DFT results

GaN (P63mc), cleavage along the (11-20) plane, wurtzite-type, cleavage plane between layers spaced 1.59 Å apart, exposing gallium and nitrogen on each face
functional: DFT (r2SCAN)
remark: on a k-mesh that may miss the band edges
computed band gap at a rigid opening of 1.05 Å: 1.72 eV
computed band gap at a rigid opening of 1.4 Å: 1.55 eV
computed band gap at a rigid opening of 1.9 Å: 1.41 eV
computed band gap at a rigid opening of 2.6 Å: 1.37 eV
computed band gap at a rigid opening of 3.6 Å: 1.42 eV

displacement of 3 H2O from [Pb(H2O)6]²⁺(aq) by C2H3O2⁻(aq) to form [Pb(C2H3O2)(H2O)3]⁺(aq), ligand, in any protonation state: acetate
functional: ωB97M-V/SMD//B3LYP-D4 with 12 explicit outer waters
remark: this method missed its lab check; the method's mean absolute error on like measurements is 1.8 log units
log10 of the complex formation constant at 25 °C: 2.5
ΔG° of reaction at 25 °C: -14.5 kJ mol⁻¹